NiO2 in C2/m, gap: HSE06, wavelength: 365, period: 100, width: 30, height: 200
functional: r2SCAN with the gap of HSE06, with independent particles
film refractive index at 365 nm: 3.72
film k at 365 nm: 2.28

tungsten aluminium boride MAB phase, gap: HSE06, wavelength: 365, period: 100, width: 30, height: 180
functional: r2SCAN, with independent particles
film refractive index at 365 nm: 4.13
film k at 365 nm: 2.42

NaLi3Ag2Sb2 in P-4m2, gap: own, wavelength: 365, period: 100, width: 30, height: 150
functional: r2SCAN, with independent particles
film refractive index at 365 nm: 3.98
film k at 365 nm: 2.65

Sc2NiRu in Fm-3m, gap: HSE06, wavelength: 365, period: 100, width: 30, height: 150
functional: r2SCAN, with independent particles
film refractive index at 365 nm: 3.37
film k at 365 nm: 2.07